First-principles data

According to ωB97X-D3(BJ), gaseous ZrOF2 (name: difluorooxozirconium) has a harmonic wavenumber (mode 1 of 6 in ascending order) of 85 cm-1, a harmonic wavenumber (mode 2 of 6 in ascending order) of 173 cm-1, a harmonic wavenumber (mode 3 of 6 in ascending order) of 240 cm-1, a harmonic wavenumber (mode 4 of 6 in ascending order) of 617 cm-1, a harmonic wavenumber (mode 5 of 6 in ascending order) of 647 cm-1 and a harmonic wavenumber (mode 6 of 6 in ascending order) of 995 cm-1. According to HSE06, an undercoordinated Si atom (two bonds to O, one to Si, one dangling) near the boundary between SiO2 and the (110) surface of Si0.75Ge0.25 strained to a Si substrate (1.4 Å into the amorphous SiO2 from interface 1, total charge 0, reaction: Si-H + HF → Si-F + H2) (remark: one path at one site in one model; not checked against measurements) has an energy of the initial state relative to the neutral passivated site alone and HF in the gas of -0.21 eV, an energy of the transition state relative to the neutral passivated site alone and HF in the gas of 1.34 eV and a reaction energy from separated reactants to separated products of -1.31 eV. At the r²SCAN level, a pair made of a F atom occupying an O lattice site and a missing O atom in θ-alumina (at the lowest point of the migration energy curve) (remark: a doubtful electronic state; not checked against measurements) shows a relaxation volume (charge +1, Fermi level at the valence band top) of -0.8 Å³ and a relaxation volume (charge +1, Fermi level at the conduction band bottom) of 6.4 Å³. According to r2SCAN+rVV10, wurtzite-structure AlN containing 8.33 at.% calcium and 8.33 at.% titanium relative to total cations (unstressed, disorder represented by a single Al40Ca4Ti4N48 quasirandom cell) has a mean Bader charge of Al of 2.49 e, a mean Bader charge of Ca of 1.43 e, a mean Bader charge of Ti of 2.05 e and a mean Bader charge of N of -2.37 e. At the r²SCAN level, an In atom (bonded to 5 O at 2.06 to 2.25 Å) in underdense amorphous InGaZnO4 of density 5.24 g/cm³ (non-defective cell, melt-quench realization 5) (remark: such values missed their lab check, which had only other elements; a learned potential made the glass) shows a quadrupole coupling C_Q of ¹¹⁵In of -168 MHz and a field-gradient asymmetry η of 0.54. At the r2SCAN+rVV10 level, the reaction 1/2 Cl2(g) → Cl(surface) on Cl adsorbed on clean Mo(100), coverage 2.5 nm⁻² (surface area of 0.79 nm² per cell) (remark: this method missed its lab check; r2SCAN+rVV10's magnetism here may be an artefact) shows a mean reaction energy (from zero up to this coverage) of -3.48 eV and a mean reaction energy (from 1.3 per nm² up to this coverage) of -3.51 eV. At the ωB97M-V//ωB97X-D3(BJ) level, gaseous IrCp⁺ (cation of: (cyclopentadienyl)iridium) shows a ground-state spin multiplicity of 2. According to r2SCAN + Boltzmann transport with a constant mean free path, ScCu4In (space group F-43m) (r2SCAN structure) (remark: this method missed its lab check; the mean Hall coefficient's sign depends on the scattering that is assumed; the bands' parts of the mean Hall coefficient nearly cancel, so unequal scattering could change even its sign) has an ordinary weak-field Hall coefficient at 295 K (negative if electron-like) of 17.2 ×10⁻¹⁰ m³/C.